DFT results

Compound	Symmetry	Functional	Result
V9Cr3B8	P2/m	r²SCAN	formation enthalpy -0.73 eV atom⁻¹
Ti5C3As2	R-3m	r²SCAN	Drude plasma frequency 3.68 eV; vF,rms 3.29 ×10⁵ m/s; interconnect figure of merit ρλ 13.2 ×10⁻¹⁶ Ω m²; lowest Drude plasma frequency 3.61 eV; maximum plasma energy ħω_p 3.81 eV; resistivity scaling figure of merit ρλ for the best axis 10.4 ×10⁻¹⁶ Ω m²